Computed values

PbTe (space group Cmcm) was studied in rev-vdW-DF2, where its net spin moment equals 0.00 Bohr magnetons per atom.